{"compound": "HCdOBr", "space_group": "P63mc", "method": "DFT-LDA", "electron effective mass m* [mₑ]": 0.23}
{"compound": "PdCuNi2Co2", "space_group": "P3m1", "system": "1:1 superlattice", "method": "RPBE", "mean density of states in a window of roughly ±0.4 eV centred on EF [states/eV per atom]": 1.144, "spin polarization near the Fermi level [%]": -66.89, "maximum atom-resolved spin moment [μB]": 1.871}
{"compound": "GaInSeTe", "system": "2D sheet, bilayer, one layer rotated by 180°, Se directly above Te", "method": "rev-vdW-DF2", "remark": "doubtful: the differences between the cells may be largely numerical noise or rounding", "ionization energy [eV]": 4.79}
{"compound": "ZrTiSi", "space_group": "Cmcm", "method": "GGA-PBEsol", "average volume per atom [Å^3/atom]": 17.3}
{"compound": "Mo4S4Se3Te", "space_group": "Pm", "method": "rev-vdW-DF2", "hole effective mass (harmonic mean over directions) [mₑ]": 1.014}
{"compound": "Cd2Cs2Br3Cl3", "space_group": "R-3m", "system": "1:1 superlattice", "method": "PBEsol+D3(BJ)", "electron effective mass m* [mₑ]": 0.18}
{"compound": "bcc Ta", "method": "GGA-PBEsol", "mean density of states in a window of roughly ±0.4 eV centred on EF [states/eV per atom]": 1.274, "direction-averaged Drude plasma frequency [eV]": 9.090, "directionally averaged resistivity–mean free path product [10⁻¹⁶ Ω m²]": 4.134, "expt.": "plasma energy 6.2 eV"}
{"compound": "InAlPBr", "space_group": "Pm", "system": "2:2 superlattice", "method": "revTPSS", "electron effective mass m* [mₑ]": 0.34}
{"compound": "cubic MoZnSr2O6", "method": "GGA-PBEsol", "remark": "doubtful: it includes the strain energy of another functional's geometry", "E_form [eV/atom]": -2.42}
{"compound": "Cd4BiAsCl2", "space_group": "P3m1", "system": "1 + 1 superlattice", "method": "RPBE", "computed energy gap [eV]": 0.00}
{"compound": "LaYBr3Cl3", "space_group": "P3", "system": "2 + 2 superlattice", "method": "GGA-PBEsol", "average volume per atom [Å^3/atom]": 26.7}
{"compound": "BiAgLi2", "space_group": "F-43m", "method": "GGA-PBE", "computed energy gap [eV]": 0.00}
{"compound": "RhNiPt3CoFe2", "space_group": "Pm", "system": "2:2 superlattice", "method": "SevenNet-0 (machine-learned potential)", "E_form [eV/atom]": -0.10}
{"compound": "BiSrBa3Sb", "space_group": "Pmmm", "system": "2:2 superlattice", "method": "optB88-vdW", "bulk modulus B0 [GPa]": 26}
{"compound": "BaSrTiRuO6", "space_group": "P4/mmm", "system": "2 + 2 superlattice", "method": "DFT-LDA", "remark": "doubtful", "mean density of states in a window of roughly ±0.4 eV centred on EF [states/eV per atom]": 0.380, "maximum atom-resolved spin moment [μB]": 0.041}
{"compound": "HfSTe", "system": "2D sheet, bilayer, 180° twist, Te on top of Te", "method": "MS2", "work function [eV]": 4.81}
{"compound": "PbSnF2I2", "space_group": "P4mm", "method": "DFT-LDA", "electron effective mass m* [mₑ]": 0.35}
{"compound": "Sn2SSe", "space_group": "P3m1", "method": "GGA-PBEsol", "average volume per atom [Å^3/atom]": 26.3}
{"compound": "ZnAuCo2", "space_group": "C2/m", "method": "DFT-LDA", "average volume per atom [Å^3/atom]": 12.4}
{"compound": "HgCdS2", "space_group": "P3m1", "system": "2:2 superlattice", "method": "GGA-PBE", "theoretical density [g cm⁻³]": 5.916, "average nearest-neighbour interatomic distance [angstrom]": 2.577, "a-axis lattice constant [angstrom]": 4.219, "cell length c [angstrom]": 13.74, "avg. distance from Cd to its 4 NNs [angstrom]": 2.572, "avg. distance from Hg to its 4 NNs [angstrom]": 2.590}
{"compound": "SnCl4", "space_group": "P2/c", "method": "PBE+D3(BJ)", "electron effective mass m* [mₑ]": 0.76}
{"compound": "SnSb2Se2Te2", "system": "2D sheet", "method": "r²SCAN", "remark": "doubtful", "ionization energy [eV]": 5.18}
{"compound": "VTe2", "system": "sheet, two layers, parallel, Te over a hollow", "method": "rev-vdW-DF2", "a-axis lattice constant [angstrom]": 3.580, "average nearest-neighbour interatomic distance [angstrom]": 2.703, "z_max − z_min of the atomic positions [angstrom]": 10.28, "distance between the centres of the two layers [angstrom]": 6.778}
{"compound": "Al4NiRhRuCu", "space_group": "Pm", "system": "2:2 superlattice", "method": "r²SCAN", "theoretical density [g cm⁻³]": 7.023, "average nearest-neighbour interatomic distance [angstrom]": 2.527, "a-axis lattice constant [angstrom]": 8.272, "lattice parameter b [angstrom]": 2.984, "cell length c [angstrom]": 8.317, "cell angle beta (conventional cell) [°]": 90.47}